Computed values

| crystal | case | functional | remark | result |
|---|---|---|---|---|
| Co-doped wurtzite ZnO with Co on 4.17% of cation sites | stress-free, single Zn46Co2O48 special quasirandom structure, lowest-barrier path found without constraints for polarization reversal in 48 formula units | HSE06 on r²SCAN+rVV10 geometries | a structure has almost no gap, so the k-mesh may be too coarse | calculated bandgap energy (at the transition state) 1.99 eV |
| TiO2/GeO2 superlattice (anatase structure, (100) orientation) | 2 and 2 cation planes in turn, stress-free, space group Pmna | DD-PBE0 on r²SCAN+rVV10 geometries | not checked against measurements | calculated bandgap energy 4.55 eV |